First-principles data

r2SCAN+rVV10 run on In3 Se1 in R-3m finished: volume-normalized absorption cross section of a small nanosphere in water (400–700 nm) = 12 μm²/μm³, volume-normalized absorption cross section of a small nanosphere in water (700–1350 nm) = 4.2 μm²/μm³
r2SCAN meta-GGA run on Cu1 Ga3 Ta2 in P63/mmc finished: interband ε2 at 0.5 eV = 50, interband ε2 at 0.75 eV = 42, interband ε2 at 1 eV = 35, interband ε2 at 1.25 eV = 29, interband ε2 at 1.5 eV = 25, interband ε2 at 2 eV = 21
r2SCAN+rVV10 run on BaNi in R-3m finished: number of interstitial electrons per formula unit = 0.02
r2SCAN+rVV10 run on C7H12N2O2 in P-1 finished: energy above the convex hull = 120 meV atom⁻¹, cohesion energy = 4.55 eV atom⁻¹, mass density = 1.42 g/cm^3
r2SCAN meta-GGA run on In5 Mg4 Zn2 in P2/m finished: Zn 3d partial density of states at the Fermi level per eV per Zn atom = 0.007, In 5s partial density of states at the Fermi level per eV per In atom = 0.10, In 5p partial density of states at the Fermi level per eV per In atom = 0.41
r2SCAN+U run on Ni2(SeO3)F2 in Pnma finished: a-axis hole mass mh,a = 3.1 m0, m*h,b = 8.6 m0, m*h,∥c = 12 m0
r2SCAN meta-GGA run on Ga2 In6 Sr1 in P4/mmm finished: incompressibility = 43 GPa
r2SCAN meta-GGA run on CaLaAg4Si4 in P4/mmm finished: real part of the dielectric function at 633 nm = 0.53, imaginary part of the dielectric function at 633 nm = 15
r2SCAN meta-GGA run on Mg1 Na1 P1 in P4/nmm finished: atomic volume = 21.3 A^3/atom
HSE06 hybrid DFT run on Al1 O4 Rb1 Si1 in P63 finished: calculated smallest direct band-gap energy Eg,dir = 6.43 eV, calculated band gap including spin-orbit coupling = 6.38 eV
r2SCAN+U run on F8 Mn2 Pb1 in I-42m finished: atomic volume = 13.5 A^3/atom
r2SCAN meta-GGA run on Fe5 Si4 V1 in P4/mmm finished: dNN(Fe–Si) = 2.35 Å, dNN(V–Fe) = 2.48 Å
r2SCAN meta-GGA run on Al4 Ru5 Sc1 in P4/mmm finished: N(EF) = 0.88 per eV per atom
r2SCAN meta-GGA run on Cu2 Na2 S8 Zr3 in C2/m finished: EFG Vzz (Na) = -0.053 ×10²¹ V/m², ηQ(Na) = 0.99, unsigned quadrupole coupling constant (QCC) of Na = 0.133 MHz, frequency of the uppermost Na NQR line = 0.077 MHz, EFG Vzz (Cu) = -0.71 ×10²¹ V/m², ηQ(Cu) = 0.76
r2SCAN+U+rVV10 run on CuNi2Br6 in P-1 finished: formation energy per atom = -0.57 eV atom⁻¹
r2SCAN meta-GGA run on N8 Na4 Ti1 U3 in C2 finished: m*_DOS (electrons) = 12 m0, effective DOS Nc (T = 300 K) = 9.9e+20 cm⁻³, spacing of the two lowest conduction bands in the spin channel of the CBM = 0.01 eV, effective mass of holes = 41 m0, DOS effective mass m*_DOS (holes) = 24 m0, effective DOS Nv (T = 300 K) = 2.9e+21 cm⁻³
HSE06 hybrid DFT run on K2USe3 in C2/m finished: calculated bandgap = 2.18 eV
r2SCAN meta-GGA run on Au2 Ba3 Sr4 in C2/m finished: magnetic moment per atom = 0.06 Bohr magnetons per atom
r2SCAN meta-GGA run on N3 S1 Y4 in P63/mmc finished: ρλ along the worst axis = 219 ×10⁻¹⁶ Ω m²
r2SCAN meta-GGA run on Cu4 Ga1 La2 Sn3 in P-4m2 finished: volume-normalized absorption cross section of a small nanosphere in water (400–700 nm) = 17 μm²/μm³, volume-normalized absorption cross section of a small nanosphere in water (700–1350 nm) = 7.5 μm²/μm³
r2SCAN meta-GGA run on Cu1 Zn4 in Cm finished: interband ε2 at 3 eV = 15, interband ε2 at 5 eV = 3.8
r2SCAN meta-GGA run on In4 Mg3 Sn4 in C2/m finished: single-crystal elastic constant C44 = 9.7 GPa, single-crystal elastic constant C55 = 11.7 GPa, single-crystal elastic constant C66 = 24.4 GPa, single-crystal elastic constant C15 = 0.7 GPa, single-crystal elastic constant C25 = 1.1 GPa, single-crystal elastic constant C35 = -3.7 GPa
r2SCAN+U run on Gd3MoO7 in Pnma finished: effective DOS Nv (T = 300 K) = 4.6e+20 cm⁻³, splitting between the top valence band and the next same-spin band = 0.00 eV, ΔE to VB top of opposite spin = 1.20 eV
r2SCAN meta-GGA run on NiCu14Au in Amm2 finished: average Bader volume per Ni atom = 11.4 Å³, average Bader volume per Cu atom = 11.5 Å³, average Bader volume per Au atom = 17.1 Å³